Calculated properties

formula & symmetry & theory & remark & result \\
\hline
germanium tetrahydride & P2_12_12_1, #19 & mTASK & - & onset of strong absorption (10 per μm) 10.47 eV; reflectance at 589 nm 2.791 %; refractive index at 589 nm 1.401; extinction coefficient at 589 nm 0.000; refractive index at 193 nm 1.499; extinction coefficient at 193 nm 0.000 \\
C3 O1 V6 & R3, #146 & RPA@r2SCAN & - & formation energy -0.77 eV/atom \\
Pd2 Sn3 U1 & P6/mmm, #191 & PET-OMat-S (machine-learned potential) & not the ground state & shear modulus (Hill average) 21.74 GPa; Young's modulus (Hill average) 59.88 GPa; elastic constant C11 107.1 GPa; elastic constant C12 62.97 GPa; elastic constant C13 62.10 GPa; elastic constant C33 148.5 GPa \\
Mn3 O2 Sn2 & R-3m, #166 & SCAN & - & magnetic moment 1.49 μB/atom \\